Simulation summary

crystal & space group & case & theory & remark & result \\
\hline
CoAgSn$_{8}$ intermetallic & C222 & - & MACE-MPA-0 (machine-learned potential) & - & volume per atom 24.4 Å^3/atom \\
HfCd$_{2}$GeO$_{6}$ & R3 & - & LDA & - & volume per atom 11.8 Å^3/atom \\
cubic SrZrO3 & Pm-3m & - & PBE & doubtful & orientationally averaged effective hole mass (harmonic average) 1.293 mₑ \\
Ti3Mo5N8 & Pmm2 & +3% uniaxial strain along [001] & revPBE & - & average DOS within approximately ±0.4 eV of the Fermi level 0.343 states/eV per atom \\